Bi2 Dy1 I1 O4 (space group P4/mmm), H interstitial by HSE (remark: 4f levels left out) -> transition level above valence band (+1/0) 2.17 eV, transition level below conduction band (+1/0) 0.00 eV
quartz (silica) (space group P3₂21), Cu-B pair (Cuᵢ–B_{Si}) by HSE (remark: the host may rearrange around B_Si–Cu_i(-2); shallow levels aren't counted) -> lowest stable charge -2 e